Calculated properties

r²SCAN+SOC run on Ta3Nb5P8 (Cm), Bi substituting for P (site 4 of 8), 1 of 16 replaced (remark: doubtful: it includes the strain energy of another functional's geometry) finished: substitution energy E_sub = 4.2 eV
r²SCAN+SOC run on Nb3WMo2(100) (Cmmm), 6.8 Å thick (remark: doubtful: the cells may differ in a second way, such as a distortion that only some of them made, so their differences needn't come from the stated change) finished: work function φ = 4.7 eV
r²SCAN run on Y2Sn3Sb (I4_1/amd), neutral Ne in an interstitial position, periodic cell with 24 atoms finished: mean density of states in a window of roughly ±0.4 eV centred on EF = 0.283 states/eV per atom
r²SCAN run on PrCo2Si2 (I4/mmm), (100) surface, 3.9 Å film (remark: doubtful: it includes the strain energy of another functional's geometry) finished: E_surf = 2.0 J m⁻²
HSE06 run on La3GaO (P4/mmm), (110) surface, 10.7 Å film finished: mean density of states in a window of roughly ±0.2 eV centred on EF = 0.733 states/eV per atom
r²SCAN+D3(BJ)+SOC run on BaIr (P63/mmc), neutral Ir vacancy, 32-atom cell (remark: doubtful) finished: mean density of states in a window of roughly ±0.4 eV centred on EF = 0.580 states/eV per atom
r²SCAN+SOC run on CaLaZn(110) (I4mm), 7.6 Å thick finished: work function φ = 2.8 eV
r²SCAN+SOC run on La2NiZn3 (Pmm2), Ga substituting for Zn (next to 1 Ni and 2 Zn), 1 of 12 replaced finished: mean density of states in a window of roughly ±0.4 eV centred on EF = 0.804 states/eV per atom
HSE06 run on hexagonal Laves phase TaV2(10-10), 13.1 Å thick finished: calculated band gap = 0.0 eV; vs expt.: bulk TaV2 (C14, P63/mmc): band gap = 0 eV (a metal, no gap)
HSE06 run on BaCu4P2 (C2/m), (110) surface, 11.4 Å film finished: calculated band gap = 0.0 eV
optB88-vdW run on Al7As4Sb3 (Cm), neutral As on the Sb site (site 3 of 3), vs. pure elements, 28 atoms/cell (remark: doubtful: it includes the strain energy of another functional's geometry) finished: E_f = -0.8 eV
rev-vdW-DF2 run on SnPtS4 (P3m1), neutral Ar in an interstitial position, periodic cell with 24 atoms finished: largest atomic shift in the host crystal = 0.385 angstrom
r²SCAN+D3(BJ) run on HfZrSSe3 (P-3m1), neutral S-on-Se antisite (site 3 of 3), 48-atom cell finished: mean radial displacement of the defect's first coordination shell (positive outward) = -0.027 angstrom, largest atomic shift in the host crystal = 0.029 angstrom
PBEsol run on AlNbCN (P3m1), neutral Al on the C site, periodic cell with 36 atoms finished: mean density of states in a window of roughly ±0.4 eV centred on EF = 0.411 states/eV per atom
r²SCAN run on AuSn4, (010) film, about 12 Å thick (remark: doubtful) finished: mean density of states in a window of roughly ±0.2 eV centred on EF = 0.459 states/eV per atom
OFR2 run on MgIn5Se8 (I-4m2), neutral In vacancy (4-fold site), periodic cell with 28 atoms finished: mean density of states in a window of roughly ±0.4 eV centred on EF = 0.563 states/eV per atom